Calculated properties

When CsSnTe2 (No. 2) is calculated with r2SCAN+rVV10, the formation enthalpy is -0.7 eV/atom.
We ran HSE06 on Al7Si28BC28N8 (No. 156) and found that its formation enthalpy is -0.5 eV/atom.